DFT results

Q: What does HSE06 give for chlorine substituting for oxygen in amorphous indium gallium oxide with In:Ga = 1:1 (first shell of the O site before the defect is introduced: Ga at 1.83 Å, In at 2.09 and 2.10 Å) (remark: a learned potential made the glass; not checked against measurements; one site in one model; one of its charges may have a lower form; the ion has left its site, so it's more like an interstitial near a neutral vacancy; includes a lasting rearrangement of the glass)?
A: The trap depth E_c − E_t (−1/+1) is -0.77 eV.

Task: estimate the HISS result for interstitial hydrogen near the interface between amorphous ZrO2 and the underlying amorphous Al2O3 (z = 1.9 Å into a-ZrO2 (z = 0 at interface 2), nearest bonded atoms 1 O at q = +1 and 2 Zr at q = -1) (remark: one site in one model; the H stays a proton, with its electrons on the stack's own atoms; the same calculation in HSE06 missed its lab check).
Answer: disproportionation energy U_eff for 2 D^q → D^(q+1) + D^(q−1), q = 0 -0.91 eV

Task: estimate the r²SCAN result for B substituting for Si at the (211) twin boundary in C11b WSi2 (substituting for Si 2.0 Å from the boundary plane, one solute atom per 0.85 nm²) (remark: not checked against measurements).
Answer: energy of the segregated solute minus that of the solute on a substitutional site in bulk WSi2 -0.16 eV

Task: estimate the PW6B95-D3(BJ)//ωB97X-D3(BJ) result for the gas-phase abstraction Cu(P(CH3)3)(acac) + OH → Cu(CH3C(O)CHC(CH2)O)(P(CH3)3) + H2O (acac: acetylacetonate) (remark: the same calculation in ωB97M-V missed its lab check on transition metals' reaction enthalpies).
Answer: enthalpy change of the reaction at 298 K -98.1 kJ mol⁻¹

Q: What does r²SCAN give for an O vacancy near the interface of SiO2 on the ±c polar faces of 4H-SiC (3.1 Å into the amorphous SiO2 from interface 1, the Si face, (0001), of 4H-SiC against SiO2, total charge 0, reaction: Si-Si + a free H atom → Si• + H-Si, or a bridge of H) (remark: one path at one site in one model; not checked against measurements)?
A: The E_TS vs. neutral site + free H atom is 0.89 eV and the E_fin relative to the isolated neutral site and a free H atom is -1.06 eV.

Task: estimate the r²SCAN+rVV10 result for the etch step (*Si)2(*SiF)SiF → the surface without it + SiF2(g) (SiF2 leaving, with its neighbour's F; biaxially strained by +2%) on F/Si(100)-(2×1) with F-Si-Si-F dimers (simulation cell of 1.23 nm²) (remark: for the first to leave a perfect terrace; its k-points omit Γ, so the gap may be too wide).
Answer: slab HOMO energy vs. vacuum after reaction, with any gas-phase product removed -6.14 eV and lowest unoccupied orbital energy ε_LUMO of the slab relative to E_vac (post-step, any volatile product removed) -5.45 eV

Task: estimate the r²SCAN result for substitutional Zn in Ta (Im-3m) (remark: not checked against measurements).
Answer: solution energy of Zn relative to bulk Zn 0.33 eV

Q: What does rev-vdW-DF2 give for the dissociation of adsorbed Si3H8 into adsorbed SiH3SiH2SiH2 and H on the I-covered, Si-terminated TaSi2(10-12) surface (6.5 I nm⁻²) (in-plane cell area 1.53 nm²) (remark: this method missed its lab check on clean surfaces' barriers; the surface itself rearranges; an adsorbed state may be short-lived; the search may have missed a lower arrangement of the layer; the barrier may be far too high, as the top wasn't joined to the reactant; no saddle, as the path falls straight to the products; further bonds break past the saddle)?
A: The energy of the highest point on the proposed reaction path with respect to the isolated adsorbed products is 1.03 eV.

Task: estimate the RPBE on rescaled r²SCAN geometries result for a single B atom inserted into amorphous TiN (in one cell, at the highest saddle of the easiest endless path, with nearby atoms N 1.43, Ti 2.33, Ti 2.36, Ti 2.38, Ti 2.38, Ti 2.76, Ti 2.84 Å away, without zero-point energy) (remark: not checked against measurements; the glass itself settled at a site, which makes this unsure; a most stable site has a host atom moved to another place, and a lower one may have been missed; an unconverged hop may be higher; for H in metallic glasses such barriers are mostly above the measured ones; a learned potential made the glass).
Answer: diffusivity activation energy (E_a) 1.96 eV

Q: What does r²SCAN give for the F–Ti complex (F_{O}–Ti_{Hf}) in zircon-type HfO4Si (lowest-energy configuration for each charge state) (remark: not checked against measurements)?
A: The lowest principal elastic dipole moment at charge +1 and E_F = E_v (positive sign: defect expands the lattice) is -11.4 eV, the second-largest principal value of the elastic dipole tensor P_ij at q = +1 with the Fermi level at the valence band edge (positive sign for expansion) is -7.3 eV and the P_max(q = +1, E_F = E_VBM), largest eigenvalue of the elastic dipole tensor (positive = expansion) is -3.4 eV.

Q: What does r²SCAN give for the 12 non-hydroxyl O atoms (those within 4 Å of the defect) at interstitial H (charge -1; as a hydroxyl; nearest metals In at 2.6 Å, In at 2.6 Å, Ga at 2.7 Å, In at 2.7 Å and Ga at 3.0 Å) in amorphous In-Ga-Zn-O (In:Ga:Zn = 3:2:1) (remark: not checked against measurements; a learned potential made the glass; it may ionize in a larger cell; metals trap two of the electrons, and in HSE06 such forms are almost never as stable as charge +1; without the cell's charged background, about 0.2 eV higher per unit of positive charge)?
A: The mean O 1s binding energy shift in the initial-state approximation, relative to the same atoms without the defect is -0.02 eV.

Task: estimate the transition-state theory with Eckart tunneling on ωB97M-V//ωB97X-D3(BJ) result for the gas-phase protolysis NbCp(CO)4 + HCOOH → Nb(HCOO)(CO)4 + CpH (remark: this method missed its lab check on rates).
Answer: decadic logarithm of the reaction rate constant in cm³ per molecule per second at 100 °C in the high-pressure limit -36.7, decadic logarithm of the reaction rate constant in cm³ per molecule per second at 200 °C in the high-pressure limit -32.3, decadic logarithm of the reaction rate constant in cm³ per molecule per second at 300 °C in the high-pressure limit -29.3 and decadic logarithm of the reaction rate constant in cm³ per molecule per second at 400 °C in the high-pressure limit -27.1

Q: What does PBEsol on HSE06 geometries give for the S–F complex (S_{O}–F_{i}) in quartz (O2Si) (P3_221) (charge 0, spin 1/2, about C1 symmetry, nucleus: O with 2 Si at 1.61 to 1.62 Å, 2.88 Å from the atom with the most spin)?
A: The ¹⁷O A_iso is -13.8 MHz, the ¹⁷O dipolar hyperfine coupling T (A∥ = a_iso + 2T) is -4.58 MHz, the eQV_zz/h at the ¹⁷O nucleus is -5.10 MHz and the Voronoi spin population of the atom is 0.033 electrons.

Task: estimate the rev-vdW-DF2 result for MoCl5 on B-precovered Mo(321) (16.2 B/nm²) (in-plane cell area 1.11 nm²) (remark: it may split as it lands; the search may have missed a lower arrangement of the layer).
Answer: minimum adsorbate–surface Mo–B distance 2.19 Å, shortest molybdenum-molybdenum bond from adsorbate to surface 3.04 Å, minimum adsorbate–surface Cl–Mo distance 2.45 Å, minimum adsorbate–surface Cl–B distance 1.91 Å and largest Mo-Cl bond length inside the adsorbate 2.71 Å

Task: estimate the r²SCAN+rVV10 result for Ba incorporated on the Pb sublattice in clausthalite (PbSe).
Answer: barium Bader net charge at a total defect charge of 0 1.40 e

Task: estimate the r²SCAN result for a Zn atom (bonded to 4 O; to 5 O without the defect; 3.87 Å from the defect) at an O vacancy (charge +2; the missing O was bonded to 1 In and 3 Zn; nearest metals Zn at 1.9 Å, Zn at 2.3 Å, Zn at 2.4 Å, In at 2.5 Å and In at 3.3 Å) in In-Zn-O in the amorphous phase (In:Zn at. ratio 2:1) (remark: such values missed their lab check; a learned potential made the glass).
Answer: C_Q(⁶⁷Zn) -23.3 MHz and asymmetry parameter of the nuclear quadrupole interaction 0.34